Simulation summary

[PET-OMat-S+D3(BJ) (machine-learned potential)] Cs2AuCuTeSe [Cm], 1 + 1 superlattice: compression modulus = 15 GPa
[PET-OMAD-S (machine-learned potential)] Y₂ScGaC [P4/mmm, #123]: volume per atom = 20.6 Å³ per atom
[PET-OMat-S (machine-learned potential)] NiB [Cmcm, #63]: shear modulus (VRH average) = 105.5 GPa, modulus of elasticity (Hill average) = 278.5 GPa, Poisson's ratio (Hill) = 0.320, polycrystalline longitudinal sound velocity = 7.447 km/s, transverse elastic wave velocity in the polycrystal = 3.830 km/s, θD^el = 637.8 K
[r2SCAN meta-GGA] Mn₄FeCoGe₂ [P4̄m2, #115], superlattice period 1 + 1 (remark: doubtful: the run may have ended in a false, metastable or unconverged electronic or spin state): volume per atom = 12.9 Å³ per atom